First-principles data

| compound | space group | case | theory | mean electron effective mass [m_e] |
|---|---|---|---|---|
| SnSSe | Cm | -2% biaxial strain in the (001) plane | r²SCAN+D3(BJ) | 0.36 |